DFT results

## triclinic Li2Mg2O13Si5 in No. 2
r²SCAN results
net magnetic moment μ: 0.0 μ_B/atom

## tetragonal Ge3IrLa in No. 107
r²SCAN results
net magnetic moment μ: 0.0 μ_B/atom

## trigonal MgN2Zr in No. 156
r²SCAN results
net magnetic moment μ: 0.0 μ_B/atom

## SrSbSe2F in P4/nmm
r2SCAN+rVV10 results
net magnetic moment μ: 0.0 μ_B/atom

## orthorhombic dichromium carbide in No. 58
r²SCAN results
net magnetic moment μ: 0.0 μ_B/atom

## trigonal Bi2O6Sr in No. 162
HSE06 results
net magnetic moment μ: 0.0 μ_B/atom

## Li2Si2O5 in Pbcn
HSE06 results
net magnetic moment μ: 0.0 μ_B/atom

## β-ditantalum hydride
r²SCAN results
net magnetic moment μ: 0.0 μ_B/atom

## tetragonal Au3MnPd4 in No. 139
r²SCAN results
remark: the magnetic order is undecided
net magnetic moment μ: 0.6 μ_B/atom

## LuGaO3 in P63cm
HSE06 results
net magnetic moment μ: 0.0 μ_B/atom

## monoclinic BiIO3Te in No. 14
r2SCAN+rVV10 results
net magnetic moment μ: 0.0 μ_B/atom

## tetragonal Ni8Ru in No. 139
r2SCAN+rVV10 results
net magnetic moment μ: 0.9 μ_B/atom